Calculations on PbMgSSe (space group P2/m) with PET-OMAD-S (machine-learned potential) (remark: without LO-TO splitting) yield a highest phonon wavenumber at q = 0 (without LO–TO splitting) of 240 cm⁻¹.